HISS gives PuCs$_2$Cl$_6$ (#164) (remark: doubtful) a CBM effective mass of 4.44 m0.
mTASK gives 2H-AlCuO$_2$ (#194) (+2.4% uniaxial strain along [11-20], other dimensions held) a CBM effective mass of 0.72 m0.
DFT-r2SCAN gives GaInZnSe$_3$Te (#1) (-2.4% uniaxial strain along [100]) a CBM effective mass of 0.16 m0.
DFT-PBEsol predicts that GaAlN2 (Cm) (+1.5% biaxial strain in the (100) plane) has a CBM effective mass of 0.23 m0.
HISS+SOC gives Cd$_2$HgSSe$_2$ (#44) a CBM effective mass of 0.11 m0.
rVV10 predicts that C4H3As3 (Pc) has a CBM effective mass of 1.95 m0.
mBEEF gives CuSiO3 (Pmma) (-2.4% biaxial strain in the (001) plane, other dimensions held) (remark: not the ground state; doubtful) a CBM effective mass of 2.26 m0.
DFT-PBEsol gives B$_3$NP$_2$ (#156) a CBM effective mass of 0.41 m0.